Simulation summary

formula	symmetry	functional	result
Ca4Pt5Y	P4/mmm, tetragonal	DFT (r2SCAN)	orbital-resolved DOS at EF for Ca 3d (eV⁻¹ per Ca atom) 0.10; orbital-resolved DOS at EF for Y 4d (eV⁻¹ per Y atom) 0.39; orbital-resolved DOS at EF for Pt 5d (eV⁻¹ per Pt atom) 0.11
La5Sb4Sn	I4/m, tetragonal	r2SCAN+rVV10	CIE L* 64; a* 1; b* -3; CIELAB chroma C* 3
Br5CaGeRb	C2/c, monoclinic	DFT (r2SCAN)	r2SCAN band gap without spin-orbit coupling 3.47 eV
F6Ni2Rb	Fd-3m, cubic	r2SCAN+U	CIE L* 15; a* -3; b* -15; CIELAB chroma C* 16
Ba3Lu2O11Zn5	F-43m, cubic	DFT (r2SCAN)	B0 109 GPa
BaNiCuSi	P63mc	DFT (r2SCAN)	spectral width of the indefinite-permittivity range 0.00 eV; average interband dielectric loss factor ε″ over the 800–2500 nm band 19
SrPtP2O7	Imma	DFT (r2SCAN)	strontium electric field gradient (Vzz) -6.98 ×10²¹ V/m²; electric field gradient asymmetry η at the strontium nucleus 0.25; Sr quadrupolar coupling constant CQ (absolute value) 51.5 MHz; highest nuclear quadrupole resonance frequency of strontium 8.53 MHz; phosphorus electric field gradient (Vzz) 4.97 ×10²¹ V/m²; electric field gradient asymmetry η at the phosphorus nucleus 0.75
Cl8Li3MgNa3	R-3m, rhombohedral	DFT (r2SCAN)	average Bader volume per Na atom 8.9 Å3; average Bader volume per Li atom 3.8 Å3; average Bader volume per Mg atom 5.5 Å3; average Bader volume per Cl atom 32.6 Å3
As2P	C2/m, monoclinic	r2SCAN+rVV10	11 component of the elastic stiffness tensor in Voigt notation 29.6 GPa; 12 component of the elastic stiffness tensor in Voigt notation 7.1 GPa; 13 component of the elastic stiffness tensor in Voigt notation 5.9 GPa; 22 component of the elastic stiffness tensor in Voigt notation 136 GPa; 23 component of the elastic stiffness tensor in Voigt notation 23.9 GPa; 33 component of the elastic stiffness tensor in Voigt notation 34.6 GPa
Cl6CsLaNa2	R3, rhombohedral	r2SCAN+rVV10	shortest Na–Cl bond length 2.72 angstrom; shortest La–Cl bond length 2.80 angstrom; shortest Cs–Cl bond length 3.35 angstrom
Fe3Ge2Sn	P6/mmm, hexagonal	DFT (r2SCAN)	average Bader volume per Fe atom 11.9 Å3; average Bader volume per Sn atom 22.7 Å3; average Bader volume per Ge atom 17.8 Å3
Pd2Au5In4	P2/m	DFT (r2SCAN)	Drude plasma frequency 5.49 eV; Fermi-surface rms average of vF 9.69 ×10⁵ m/s; ρ0λ product 16.5 ×10⁻¹⁶ Ω m²; minimum unscreened plasma frequency 5.06 eV; maximum Drude plasma frequency 5.91 eV; electrical resistivity times electron mean free path (ρ·λ) for transport along the best axis 13.6 ×10⁻¹⁶ Ω m²
BaIn2Sn4	Cmmm	DFT (r2SCAN)	calculated band gap 0.00 eV
Sc9Te2	Cmc21	DFT (r2SCAN)	net μ_spin (SOC) 0.09 μB per formula unit
Cs2NpB2O7	C2/c	r2SCAN+U	on-site magnetic moment m_Np 0.85 μ_B
Ta4MnFe3	P4/mmm	DFT (r2SCAN)	Drude plasma frequency 4.37 eV; Fermi-surface rms average of vF 4.50 ×10⁵ m/s; ρ0λ product 12.6 ×10⁻¹⁶ Ω m²; minimum unscreened plasma frequency 3.49 eV; maximum Drude plasma frequency 4.74 eV; electrical resistivity times electron mean free path (ρ·λ) for transport along the best axis 10.5 ×10⁻¹⁶ Ω m²
CrNiV2	P4/mmm, tetragonal	DFT (r2SCAN)	ε″ (interband, 3 eV) 29; ε″ (interband, 5 eV) 11
CuMgP	P4/nmm, tetragonal	DFT (r2SCAN)	energy above the convex hull 19 meV atom⁻¹; atomization energy per atom 3.49 eV atom⁻¹; mass density 4.40 g/cc
Be3Fe4O12SeSi3	P2, monoclinic	r2SCAN+U	B0 127 GPa
F4Np	C2/c, monoclinic	r2SCAN shifted to the HSE06 gap	energy at which direct absorption first reaches 1 per micrometre 3.91 eV; calculated excess of the optical onset over the energy gap 0.02 eV; energy at which direct absorption first reaches 10 per micrometre 6.79 eV; absorption coefficient at 589 nm from direct transitions 0.00 per μm; theoretical maximum power conversion efficiency of a 0.5 μm thick solar cell from direct absorption 0.1 %
CuNi9V2	P4/mmm, tetragonal	DFT (r2SCAN)	11 component of the elastic stiffness tensor in Voigt notation 307 GPa; 12 component of the elastic stiffness tensor in Voigt notation 192 GPa; 13 component of the elastic stiffness tensor in Voigt notation 188 GPa; 33 component of the elastic stiffness tensor in Voigt notation 308 GPa; 44 component of the elastic stiffness tensor in Voigt notation 145 GPa; 66 component of the elastic stiffness tensor in Voigt notation 146 GPa
Ca3Fe2Ga2O10	Pc, monoclinic	r2SCAN+U	energy above the convex hull 95 meV atom⁻¹; mass density 4.18 g/cc
Ag8Al	I4/mmm, tetragonal	DFT (r2SCAN)	11 component of the elastic stiffness tensor in Voigt notation 163 GPa; 12 component of the elastic stiffness tensor in Voigt notation 61.5 GPa; 13 component of the elastic stiffness tensor in Voigt notation 95.5 GPa; 33 component of the elastic stiffness tensor in Voigt notation 126 GPa; 44 component of the elastic stiffness tensor in Voigt notation 46.7 GPa; 66 component of the elastic stiffness tensor in Voigt notation 14.3 GPa
Ag2CuF7Fe	C2/c, monoclinic	r2SCAN+U	DOS effective mass md* of the conduction band 16 m0; effective conduction band density of states (300 K) 1.6e+21 cm⁻³; energy difference from the first conduction band to the next with the same spin 0.29 eV; hole effective mass mp* 13 m0; density of states effective mass of holes 17 m0; effective DOS Nv (T = 300 K) 1.7e+21 cm⁻³